At the r2SCAN level, a neutral Cu interstitial (Cu_i) in trigonal RuTlTeO6 (P312, #149) (27-atom supercell) shows a DOS within ~0.4 eV of EF of 0.359 states/eV per atom, a spin polarisation near the Fermi level of -36.64 %, a M_tot per cell of 4.093 μ_B and a highest spin moment of any atom of 1.217 μ_B.
At the r2SCAN level, W substituting for Pt (site 2 of 2) in FePt3 (P4/mmm) (1 in 24) shows a DOS within ~0.4 eV of EF of 0.655 states/eV per atom, a spin polarisation near the Fermi level of 3.31 %, a M_tot per cell of 1.801 μ_B and a highest spin moment of any atom of 3.520 μ_B.
According to HSE06, a Sc substitutional on Cu (Sc_Cu) in orthorhombic Ba2CuO3 (Immm, #71) (1 in every 5 substituted) (remark: doubtful: a missing or small moment may come from starting with too little spin, or none) has a DOS within ~0.4 eV of EF of 0.108 states/eV per atom.
At the WC level, substitutional Cu (Cu_Pd) in face-centered cubic Pd (1 in every 27 substituted) shows a DOS within ~0.4 eV of EF of 1.720 states/eV per atom.
According to PBEsol, a neutral Si-on-Ru antisite (Si_Ru) in tetragonal CaRuIrSi2 (I-4m2, #119) (25-atom supercell) has a DOS within ~0.4 eV of EF of 0.421 states/eV per atom.
According to TASK, a Se substitutional on S (Se_S) in rhombohedral La2BiS (R-3m, #166) (with 25% selenium) has a DOS within ~0.4 eV of EF of 0.422 states/eV per atom.
At the r2SCAN level, a Fe substitutional on Ru (Fe_Ru) (site 2 of 2) in six-layer hexagonal BaRuO3 (1 in every 6 substituted) shows a DOS within ~0.4 eV of EF of 0.314 states/eV per atom, a spin polarisation near the Fermi level of -18.90 %, a M_tot per cell of 8.006 μ_B and a highest spin moment of any atom of 3.786 μ_B.
At the r2SCAN level, a N substitutional on Se (N_Se) in monoclinic Bi3SeS3 (P2_1/m, #11) (1 in every 4 substituted) shows a DOS within ~0.4 eV of EF of 0.160 states/eV per atom.
At the SOGGA level, neutral interstitial Ge (Ge_i) in orthorhombic La5Ge2Sb (Fmmm, #69) (32-atom supercell) shows a DOS within ~0.4 eV of EF of 0.997 states/eV per atom.
At the r2SCAN level, a neutral Sr monovacancy (V_Sr) in monoclinic SrYPt2Ga2 (C2/m, #12) (24-atom supercell) shows a DOS within ~0.4 eV of EF of 0.563 states/eV per atom.
At the HSE06 level, cubic ScHfIrRh (F-43m, #216) shows a DOS within ~0.4 eV of EF of 0.506 states/eV per atom.
At the r2SCAN+SOC level, the (11-20) face of hexagonal ZrCuAl (P-6m2, #187) (4.2 Å thick film) shows a DOS within ~0.4 eV of EF of 1.060 states/eV per atom.
At the HSE12 level, a Lu substitutional on Zr (Lu_Zr) in orthorhombic HfZrTi2Si8 (Pmm2, #25) (1 in every 4 substituted) shows a DOS within ~0.4 eV of EF of 0.175 states/eV per atom.
At the HSE06 level, a neutral Cu-on-Ni antisite (Cu_Ni) (site 1 of 3) in orthorhombic CoNi3Cu2Al6 (Amm2, #38) (24-atom supercell) shows a DOS within ~0.4 eV of EF of 0.225 states/eV per atom and a spin polarisation near the Fermi level of -6.88 %.
According to r2SCAN, tetragonal Ba4AgIn (P4/mmm, #123) has a DOS within ~0.4 eV of EF of 1.002 states/eV per atom.
At the HSE06 level, a Ta substitutional on Nb (Ta_Nb) in cubic perovskite BaNbO3 (1 in every 8 substituted) (remark: doubtful: the k-mesh, or the interpolation on it, may be too coarse) shows a DOS within ~0.4 eV of EF of 0.238 states/eV per atom.